{"formula": "O vacancy near the SiO2/Si0.5Ge0.5(001) interface, with Si0.5Ge0.5 strained to Si", "case": "0.9 Å into the Si0.5Ge0.5 from interface 1, total charge 0, reaction: among the atoms of Si-Si + NH3, a step that breaks N-H and forms Si-H", "xc": "r²SCAN", "remark": "one path at one site in one model; not checked against measurements", "reaction energy (final less initial state) [eV]": -0.44}
{"formula": "an O vacancy near the interface of HfO2/SiO2 on Si(110)", "case": "0.5 Å into the amorphous SiO2 from interface 1, the upper (110) face of Si against SiO2, total charge +1, reaction: among the atoms of Si-H-Si, a step that breaks Si-H and forms Si-Si and O-H", "xc": "HSE06", "remark": "one path at one site in one model; the products have a lower arrangement; not checked against measurements", "reaction energy (final less initial state) [eV]": 0.26}
{"formula": "normal Si–N bond at the polar-face nitrided SiO2/4H-SiC interfaces", "case": "1.2 Å into the 4H-SiC from interface 2, the C face, (000-1), of 4H-SiC against nitrided SiO2, total charge 0, reaction: among the atoms of Si-N + H2O, a step that breaks O-H and forms N-H and Si-O", "xc": "HISS", "remark": "one path at one site in one model; not checked against measurements", "reaction energy (final less initial state) [eV]": 0.08}
{"formula": "an O vacancy near the interface of monoclinic HfO2(001) on amorphous SiO2", "case": "0.5 Å into the monoclinic HfO2 from interface 2, total charge +2, reaction: H in the O vacancy + H on a nearby anion → the vacancy + H2", "xc": "HSE06", "remark": "one path at one site in one model; an end point may not be fully relaxed; the path dips below its start; not checked against measurements", "reaction energy (final less initial state) [eV]": -0.44}
{"formula": "Ge_2Si≡Ge• centre near the interface of SiO2 on relaxed Si0.25Ge0.75(001)", "case": "0.5 Å into the Si0.25Ge0.75 from interface 2, total charge 0, reaction: Ge• + HCl → Ge-Cl + H", "xc": "LC-ωPBE", "remark": "one path at one site in one model; not checked against measurements", "reaction energy (final less initial state) [eV]": 1.12}
{"formula": "normal Al-O bond near the interface of a-Al2O3 on a-SiO2", "case": "0.1 Å into the amorphous Al2O3 from interface 2, total charge 0, reaction: Al-O + H2 → Al-H + H-O", "xc": "HISS", "remark": "one path at one site in one model; the bonds that change differ from those named; not checked against measurements", "reaction energy (final less initial state) [eV]": 0.88}
{"formula": "Si dangling bond with three Si back-bonds in the near-interface region of Si(001) covered by HfO2", "case": "0.7 Å into the Si from interface 2, the lower (001) face of Si against HfO2, total charge 0, reaction: Si• + HF → Si-F + H", "xc": "RPBE", "remark": "one path at one site in one model; the released atom ends up bonded, not free; the reactants have a lower arrangement; a carrier stays in the bands, so the reacting atoms have another charge; not checked against measurements", "reaction energy (final less initial state) [eV]": -0.80}
{"formula": "O vacancy near the interface of SiO2 deposited on the polar faces of GaN", "case": "1.1 Å into the amorphous SiO2 from interface 2, the N face, (000-1), of GaN against SiO2, total charge 0, reaction: Si-Si + HF → Si-F + H-Si", "xc": "RPBE", "remark": "one path at one site in one model; not checked against measurements", "reaction energy (final less initial state) [eV]": 0.51}
{"formula": "N vacancy near the interface of Si3N4 deposited on the polar faces of Al0.25Ga0.75N", "case": "5.0 Å into the amorphous Si3N4 from interface 1, the metal face, (0001), of Al0.25Ga0.75N against Si3N4, total charge +1, reaction: among the atoms of the N vacancy + H2, a step that breaks Si-N, Si-N and H-H and forms H-Si, N-Si, Si-H, Si-H and Si-N", "xc": "HISS", "remark": "one path at one site in one model; not checked against measurements", "reaction energy (final less initial state) [eV]": -3.40}
{"formula": "an As dangling bond (backed by one As, one Ga and one In) near the interface of Al2O3 on As-terminated In0.5Ga0.5As(001)", "case": "1.4 Å into the In0.5Ga0.5As from interface 2, the lower As-terminated (001) face of In0.5Ga0.5As against Al2O3, total charge 0, reaction: among the atoms of As• + H2S, a step that forms As-S", "xc": "r2SCAN+rVV10", "remark": "one path at one site in one model; the start was held apart, and is no minimum; not checked against measurements", "reaction energy (final less initial state) [eV]": -0.31}
{"formula": "O-vacancy center near the dielectric/semiconductor interface of HfO2/SiO2/s-Si0.75Ge0.25(001) (strained to Si)", "case": "2.6 Å into the amorphous SiO2 from interface 1, the upper (001) face of Si0.75Ge0.25 against SiO2, total charge 0, reaction: among the atoms of Si-Si + a free H atom, a step that breaks Si-H and forms Si-Si and Si-H", "xc": "r²SCAN", "remark": "one path at one site in one model; the start was held apart, and is no minimum; not checked against measurements", "reaction energy (final less initial state) [eV]": -2.12}
{"formula": "O(Hf)3 dangling-bond defect near the a-HfO2/ML-MoS2 interface", "case": "1.4 Å into the amorphous HfO2 from interface 2, total charge 0, reaction: O-H + H′2 → O-H′ + HH′", "xc": "r2SCAN+rVV10", "remark": "one path at one site in one model; not checked against measurements", "reaction energy (final less initial state) [eV]": 0.00}
{"formula": "interfacial Si dangling bond (O₂Si back-bonds) at the Si(111)/SiO2 interface", "case": "1.4 Å into the amorphous SiO2 from interface 1, total charge 0, reaction: Si-H → H in one of that atom's back bonds", "xc": "HISS", "remark": "one path at one site in one model; the bonds that change differ from those named; the same calculation in HSE06 missed its lab check", "reaction energy (final less initial state) [eV]": 2.13}
{"formula": "Si dangling bond with three Si back-bonds in the near-interface region of Si(001) covered by Al2O3", "case": "0.5 Å into the Si from interface 2, the lower (001) face of Si against Al2O3, total charge 0, reaction: among the atoms of Si• + HCl, a step that breaks O-H", "xc": "RPBE", "remark": "one path at one site in one model; the start was held apart, and is no minimum; the path dips below its end; the start differs between HSE06 and r2SCAN; not checked against measurements", "reaction energy (final less initial state) [eV]": 0.34}
{"formula": "oxygen vacancy near the HfO2/Ge(001) interface", "case": "2.4 Å into the amorphous HfO2 from interface 1, the upper (001) face of Ge against HfO2, total charge +1, reaction: H in the O vacancy → the vacancy + H on a nearby anion", "xc": "HISS", "remark": "one path at one site in one model; the vacancy has moved by the end; not checked against measurements", "reaction energy (final less initial state) [eV]": -0.58}
{"formula": "pristine Si-O bond near the interface of non-crystalline SiO2 on β-Ga2O3(-201)", "case": "1.7 Å into the amorphous SiO2 from interface 1, total charge 0, reaction: Si-O + HF → Si-F + H-O", "xc": "r²SCAN", "remark": "one path at one site in one model; the bonds that change differ from those named; an end point may not be fully relaxed; the reactants have a lower arrangement; not checked against measurements", "reaction energy (final less initial state) [eV]": -1.04}
{"formula": "regular Si-N bond near the Si3N4/Si(001) interface", "case": "1.8 Å into the amorphous Si3N4 from interface 1, total charge 0, reaction: among the atoms of Si-N + H2O, a step that breaks Si-N and O-H and forms Si-O and N-H", "xc": "HISS", "remark": "one path at one site in one model; not checked against measurements", "reaction energy (final less initial state) [eV]": -0.32}